Formula	Space group	Case	Theory	Remark	Result	observed
GaAlAs2	P-4m2	+1.8% shear strain between [100] and [001]	DFT (PBEsol)	-	mean electron effective mass 0.07 electron masses	-
Ta4HfC3N	No. 8	+0.5% uniaxial deformation along [100]	DFT (PBEsol)	-	reflectance at 589 nm 58.75 %; refractive index at 589 nm 3.245; extinction coefficient at 589 nm 3.667; refractive index at 193 nm 2.213; extinction coefficient at 193 nm 1.937	-
Ni2Rh3Ba	No. 191	-	RPA@r²SCAN	doubtful: it includes the strain energy of another functional's geometry	formation energy 0.01 eV per atom	-
GaCuS2	No. 46	-	DFT (r2SCAN)	-	energy relative to the P-4m2 order 45.27 meV/atom	-
PbHgSi2P4	I-4	-	hybrid DFT (HSE06)	doubtful: it includes the strain energy of another functional's geometry	formation energy 0.01 eV per atom	-
C15 NbCo2	Fd-3m	-	LAK	-	theoretical band gap 0.00 eV	band gap 0 eV (MgCu2 type, a metal, no gap)
RuTe5	No. 65	-	hybrid DFT (HSE06)	doubtful	density of states within about 0.2 eV of the Fermi level 0.369 states/eV per atom	-
D03 GaFe3	-	-	PBEsol+DMFT	-	largest lasting moment of a d shell in the paramagnet 2.265 μB; largest instantaneous moment of a d shell 2.568 μB	-